Computed values

DFT-HSE06 gives W on Hf's site next to interstitial H in monoclinic HfO2 in P21/c (net spin 1 μB at charge -2 and 0 μB at charge -3) (remark: the host also self-traps holes; such energies were too low in their lab check) a vertical emission energy for recombination of a valence band hole with the defect in charge state -3 of 4.32 eV.

spin-polarized r²SCAN+rVV10 on geometries relaxed without spin gives a wurtzite Al$_{0.67}$Sc$_{0.33}$N(0001) film sandwiched between two Pt(111) electrodes under short-circuit boundary conditions (t = 8 cation planes, chain-ordered alloy with zigzag chains of the less abundant cation, fcc Pt lattice-matched to the film by strain, abrupt single-domain model, 1 ML Nb replacing the outermost electrode plane at the top interface, P away from the top interface) (remark: the same calculation in HSE06 missed its lab check; an electrode reconstructed) a Φ$_n$ (P pointing away from the interface) of 0.83 eV, an n-type Schottky barrier with polarisation pointing towards the interface of 2.28 eV, a Schottky barrier for holes Φ$_{Bp}$ (P away from the contact) of 2.57 eV and a hole injection barrier at the electrode to which the polarization points of 1.12 eV.

HSE06 on r²SCAN geometries gives a Ga atom (neighbours O at 1.82, 1.85, 1.85 and 1.90 Å; nearest metal Zn at 2.89 Å; 4.85 Å from the defect) at an O vacancy with one H 3.0 Å away (charge 0; as H on metal; the missing O was bonded to 2 In and 2 Zn; the metals nearest to the vacant site are In at 1.8 Å, Zn at 2.1 Å, Zn at 2.1 Å, Zn at 2.5 Å and Zn at 3.4 Å) in In-Ga-Zn oxide (amorphous, 2:1:3 metal atomic ratio) (remark: a learned potential made the glass; the structure isn't a minimum in HSE06; this form is never the stable one in HSE06) a local s spin magnetization inside the PAW sphere of 0.002 electrons, an on-site p spin magnetisation within the PAW radius of 0.002 electrons and a d-orbital spin population in the atom's PAW sphere of 0.001 electrons.

optB88-vdW//rev-vdW-DF2 gives RhF$_6$ adsorbed on Rh(111) with a precoverage of 6.0 CH$_3$ nm⁻² (surface cell area 1.01 nm²) (remark: the same calculation in rev-vdW-DF2 missed its lab check on clean surfaces; the search may have missed a lower arrangement of the layer) an energy of adsorption (negative = exothermic) of -5.18 eV and a coverage-induced change in adsorption energy from the clean surface (positive if weaker) of -0.87 eV.